Simulation summary

[GGA-PBEsol] La2RhSn4 [No. 38] (remark: without LO-TO splitting): top optical phonon = 229 cm-1
[r²SCAN] PrNi2Ge2 [I4/mmm]: density of states within about 0.4 eV of the Fermi level = 1.494 states/eV per atom, spin polarisation near the Fermi level = 43.56 %, largest spin moment on one atom = 2.119 μB
[GGA-PBEsol] Ti2Fe3Pt4 [No. 12], (001) surface plane, thickness t = 23.0 Å: surface energy = 2.63 J/m2
[MS1] Ni3Si4 [No. 12]: computed band gap = 0.00 eV
[r²SCAN] IrRhZnGa [No. 216]: density of states within about 0.2 eV of the Fermi level = 0.237 states/eV per atom, mean Fermi velocity = 9.472 10⁵ m/s
[r²SCAN] Hf2N (dihafnium nitride) [No. 58], (010) surface plane, thickness t = 5.4 Å: density of states within about 0.2 eV of the Fermi level = 1.034 states/eV per atom
[r²SCAN] ZrPtGa [P-62m]: energy of formation = -1.07 eV/atom
[BLYP] NiSi (nickel monosilicide) [No. 59], Zn_Si defect, on 1 of 16 sublattice sites: density of states within about 0.4 eV of the Fermi level = 0.234 states/eV per atom
[MS1] LaZnAl [No. 12], (110) surface plane, thickness t = 15.8 Å: work function = 3.06 eV
[GGA-PBEsol] Al [I4/mmm], (110) surface, 4.0 Å film (remark: doubtful: the k-mesh, or the interpolation on it, may be too coarse): mean distance to the nearest neighbour = 2.835 Å, shortest distance between two atoms = 2.835 Å
[LDA] MnAl12 [No. 204], Zn_Al defect, on 1 of 24 sublattice sites: density of states within about 0.4 eV of the Fermi level = 0.318 states/eV per atom
[r²SCAN] BaLaTe2 [No. 166], (10-10) surface plane, thickness t = 6.7 Å: work function = 2.98 eV
[r²SCAN] fluorite protactinium(IV) oxide, Nb_Pa defect, on 1 of 8 sublattice sites: density of states within about 0.4 eV of the Fermi level = 0.959 states/eV per atom
[rVV10] Hf3TaS2Se6 [No. 10], two-dimensional (2D) nanosheet, 2-layer-thick film (remark: doubtful): density of states within about 0.2 eV of the Fermi level = 0.389 states/eV per atom
[r²SCAN] HfCuSiAs [No. 129]: computed band gap = 0.00 eV
[HSEsol] In3N2As [No. 156]: density of states within about 0.4 eV of the Fermi level = 0.101 states/eV per atom
[r²SCAN] CuMnTe2 [No. 115]: density of states within about 0.4 eV of the Fermi level = 0.445 states/eV per atom, spin polarisation near the Fermi level = 67.06 %, largest spin moment on one atom = 4.302 μB
[SCAN+rVV10] KMnCl3 (potassium manganese trichloride) [No. 127], (100) surface plane, thickness t = 10.3 Å (remark: not the ground state): net moment = 1.00 μB/atom
[HSE] Y2Ir3Zn [No. 166], Mn_Ir defect, on 1 of 12 sublattice sites: density of states within about 0.4 eV of the Fermi level = 0.494 states/eV per atom, spin polarisation near the Fermi level = -6.57 %, net spin moment of the cell = 4.758 μB, largest spin moment on one atom = 4.155 μB
[GGA-PBEsol] In2Al3P3S3 [No. 25]: bulk modulus = 47 GPa
[PET-OMAD-S (machine-learned potential)] Hf2ZrN4 [No. 63]: volume = 11.7 Å³/atom
[GGA-PBEsol] SnSO [No. 74]: bulk modulus = 63 GPa
[AM05] AgBiF4 [No. 109], Pb_Bi defect, on 1 of 4 sublattice sites: net spin moment of the cell = 0.999 μB, largest spin moment on one atom = 0.316 μB
[mBEEF] Ba2Cu6P3 [No. 189], La_Ba defect, on 1 of 6 sublattice sites (remark: doubtful: it includes the strain energy of another functional's geometry): substitution energy = 0.28 eV